formula, space group, case, functional, remark, ⁵³Cr isotropic HFCC a_iso [MHz], ⁵³Cr dipolar hyperfine coupling A_dip (A∥ = A_iso + 2A_dip) [MHz]
monoclinic O2Zr, No. 14, "Cr substitutional on Zr, charge -2, spin 2, about C1 symmetry, nucleus: Cr with 4 O at 1.98 to 2.12 Å, part of the defect and with the most spin", PBEsol on HSE06 geometries, "transition-metal guests' couplings missed their lab check; the orbital term is left out, and may be large", 9.77, -4.68
zinc-blende GeSi, -, "Cr interstitial defect, an ordered alloy, charge +1, spin 5/2, about Td symmetry, nucleus: Cr with 4 Si at 2.51 Å and 6 Ge at 2.81 to 2.82 Å, part of the defect and with the most spin", r2SCAN on HSE06 geometries, "transition-metal guests' couplings missed their lab check; the orbital term is left out, and may be large; in a test radical the isotropic part was over 25% off the all-electron value", 8.47, 0.00